DFT results

Within r2SCAN, Ba3V2S8 in R-3m is found to have an E$_{form}$ of -1.7 eV per atom.
CrF$_{6}$NaRb$_{2}$ in Fm$\bar{3}$m, cubic was studied in r2SCAN+U, where its ρ equals 4.04 g/cm³ and its E$_{compound}$ − E$_{competing}$ phases equals -69 meV per atom.
AgF$_{7}$Lu$_{2}$ in C2/m, monoclinic was studied in HSE06, where its E$_{form}$ equals -3.5 eV per atom.
K$_{2}$MnS$_{4}$Ti in C2, monoclinic was studied in PBE, where its maximum local magnetic moment equals 3.79 Bohr magnetons, its magnetisation μ$_{0M}$ equals 0.00 T and its energetic preference for ferromagnetism over the lowest-lying alternative ordering equals -2 meV per magnetic atom.